Calculations on gaseous SiF4(NHMe2)⁻ (doublet, in loosely held pieces, anion of: (dimethylamine)tetrafluorosilicon) with ωB97X-D3(BJ) (remark: the ion is at best metastable) yield a shortest Si–F interatomic distance of 1.637 Å and a d(Si–N) of 3.985 Å.

Calculations on gaseous SiF4(NCMe) (NCMe: acetonitrile) with PBE0-D3(BJ) yield a shortest Si-F distance, centre to ligand of 1.562 Å, an upper end of the range of central Si to ligand F distances of 1.572 Å, a distance from the central Si to the ligand N atom of 2.955 Å, an IAO partial charge of the central Si atom of 2.15 e and a q_Bader(Si), central atom of 3.35 e.

Calculations on gaseous SiF3(dmae)⁺ (doublet, rearranged, cation of: (2-dimethylaminoethoxy)trifluorosilane) with ωB97X-D3(BJ) yield a shortest Si–F interatomic distance of 1.564 Å, a d(Si–O) of 1.621 Å and a d(Si–N) of 3.697 Å.

Calculations on gaseous SiF3(StBu)⁻ (doublet, in loosely held pieces, anion of: (tert-butanethiolato)trifluorosilane) with ωB97X-D3(BJ) yield a shortest Si–F interatomic distance of 1.621 Å and a d(Si–S) of 1.984 Å.

Calculations on gaseous SiF4(NMe3)⁺ (doublet, in loosely held pieces, cation of: tetrafluoro(trimethylamine)silicon) with ωB97X-D3(BJ) yield a shortest Si–F interatomic distance of 1.561 Å and a d(Si–N) of 4.523 Å.

With ωB97X-D3(BJ), we obtain for gaseous SiF2(NH2)⁻ (singlet, anion of: amidodifluorosilicon) a shortest centre–ligand Si–F bond distance of 1.683 Å, a maximum centre-to-ligand Si–F distance of 1.696 Å, a d(Si–N) of 1.797 Å, a bond angle ∠(F–Si–F) of 95 deg, a smallest fluorine–silicon–nitrogen angle of 97 deg and a widest angle at silicon between Si–F and Si–N bonds of 100 deg.

Calculations on gaseous SiF4(py) (name: tetrafluoro(pyridine)silicon) with ωB97X-D3(BJ) yield a shortest centre–ligand Si–F bond distance of 1.601 Å, a maximum centre-to-ligand Si–F distance of 1.611 Å, a d(Si–N) of 2.108 Å, a smallest F–Si–F valence angle of 96 deg, a ∠(F–Si–F)_max of 119 deg and a smallest fluorine–silicon–nitrogen angle of 83 deg.